Simulation summary

| crystal | system | method | remark | result |
|---|---|---|---|---|
| amorphous Ga-Zn oxide (Ga:Zn = 1:5) | Zn atom (bonded to 4 O; 2.33 Å from the defect) at an O vacancy holding two H (charge +2; as one H on metal and a hydroxyl; the missing O was bonded to 4 Zn; nearest metals Zn at 1.9 Å, Zn at 1.9 Å, Zn at 2.3 Å, Zn at 2.9 Å and Zn at 3.1 Å) | LAK on r2SCAN geometries | such values missed their lab check; a learned potential made the glass | zinc-67 quadrupolar coupling C_Q 25.2 MHz |
| amorphous In-Zn-O with In:Zn = 1:5 | Zn atom (bonded to 5 O at 1.97 to 2.33 Å), no defects, quench #3 | r2SCAN with semicore states | such values missed their lab check; a learned potential made the glass | zinc-67 quadrupolar coupling C_Q 34.5 MHz |
| amorphous Ga-Zn oxide (Ga:Zn = 1:1) | Zn atom (bonded to 4 O; 3.34 Å from the defect) at an O vacancy holding one H (charge -1; as H on metal; the missing O was bonded to 2 Ga and 2 Zn; nearest metals Ga at 1.7 Å, Zn at 2.1 Å, Ga at 2.3 Å, Zn at 2.4 Å and Zn at 2.8 Å) | HSE06 on r2SCAN geometries | such values missed their lab check; a learned potential made the glass; it may ionize in a larger cell; metals trap two of the electrons | zinc-67 quadrupolar coupling C_Q -17.4 MHz |
| amorphous In-Ga-Zn oxide (In:Ga:Zn = 1:3:6) | Zn atom (with a share of the trapped electrons; neighbours O at 1.92, 2.01 and 2.16 Å; nearest metal Zn at 2.43 Å; 1.52 Å from the defect) at an O vacancy (charge 0; the missing O was bonded to 1 Ga and 3 Zn; nearest metals Zn at 1.5 Å, Ga at 2.2 Å, Zn at 2.4 Å, Zn at 2.6 Å and Ga at 3.1 Å) | r2SCAN | such values missed their lab check; a learned potential made the glass; it may ionize in a larger cell | zinc-67 quadrupolar coupling C_Q 30.7 MHz; EFG asymmetry parameter η 0.46 |
| amorphous In-Zn-O with In:Zn = 1:1 | Zn atom (bonded to 4 O; 2.05 Å from the defect) at an O vacancy with one H 3.6 Å away (charge -1; as H on metal; the missing O was bonded to 1 In and 3 Zn; the metals nearest to the vacant site are In at 2.0 Å, Zn at 2.1 Å, In at 2.4 Å, In at 2.6 Å and Zn at 3.1 Å) | r2SCAN | such values missed their lab check; a learned potential made the glass; it may ionize in a larger cell; metals trap two of the electrons, and in HSE06 such forms are almost never as stable as charge +1 | zinc-67 quadrupolar coupling C_Q 18.6 MHz; EFG asymmetry parameter η 0.43 |
| amorphous Ga-Zn oxide (Ga:Zn = 1:2) | Zn atom (bonded to 4 O; 3.65 Å from the defect) at interstitial H (charge +1; as a hydroxyl; nearest metals Zn at 2.3 Å, Zn at 2.4 Å, Ga at 2.5 Å, Zn at 2.5 Å and Zn at 2.5 Å) | HSE06 on r2SCAN geometries | such values missed their lab check; a learned potential made the glass | zinc-67 quadrupolar coupling C_Q 20.0 MHz |
| amorphous In-Zn-O with In:Zn = 1:3 | Zn atom (bonded to 4 O; 2.40 Å from the defect) at interstitial H (charge +1; as a hydroxyl; nearest metals Zn at 2.4 Å, Zn at 2.4 Å, Zn at 2.5 Å, Zn at 2.5 Å and In at 3.0 Å) | r2SCAN | such values missed their lab check; a learned potential made the glass; includes a lasting rearrangement of the glass; the sign means little, as η is near 1 | zinc-67 quadrupolar coupling C_Q -21.6 MHz; EFG asymmetry parameter η 1 |
| amorphous In-Zn-O with In:Zn = 1:2 | Zn atom (neighbours O at 1.91, 1.98, 2.02 and 2.10 Å; nearest metal In at 2.91 Å; 2.51 Å from the defect) at an O vacancy (charge +2; the missing O was bonded to 1 In and 3 Zn; nearest metals Zn at 2.5 Å, In at 2.8 Å, Zn at 2.9 Å, Zn at 3.0 Å and Zn at 3.1 Å) | r2SCAN | such values missed their lab check; a learned potential made the glass | zinc-67 quadrupolar coupling C_Q 54.3 MHz; EFG asymmetry parameter η 0.28 |